With harmonic transition-state theory on RPBE//rev-vdW-DF2, we obtain for the reaction BH3* → BH2* + H* on Ir(111) precovered with 1.9 hfac per nm² (1.61 nm² cell, hfac: hexafluoroacetylacetonate) (remark: any barrier to entering the layer is left out; no saddle was found on the path) a log10 of the reactive sticking probability at 300 °C, assuming no blocking by the layer of 0.0.
Calculations on the reaction HCOOH* → COOH* + H* on Ru(0001) precovered with 3.1 Me-amd per nm² (1.59 nm² cell, Me-amd: N,N'-dimethylacetamidinate) with harmonic transition-state theory on RPBE//rev-vdW-DF2 (remark: any barrier to entering the layer is left out) yield a log10 of the reactive sticking probability at 300 °C, assuming no blocking by the layer of -16.1.
With harmonic transition-state theory on rev-vdW-DF2, we obtain for the reaction Rh(acac)(cod)* → Rh(CH3C(O)CHC(CH2)O)(cod)* + H* on Rh(211) precovered with 5.6 Al per nm² (1.78 nm² cell, acac: acetylacetonate, cod: 1,5-cyclooctadiene) (remark: this method missed its lab check on clean surfaces' barriers; may be too fast, as any rise to the separated fragments isn't counted) a reactive sticking coefficient at 300 °C (log10) of 0.0.
Calculations on the reaction N2H4* → NH2NH* + H* on Mo(110) precovered with 12.5 CO per nm² (1.12 nm² cell) with harmonic transition-state theory on RPBE//rev-vdW-DF2 (remark: any barrier to entering the layer is left out) yield a log10 of the reactive sticking probability at 300 °C, assuming no blocking by the layer of -18.2.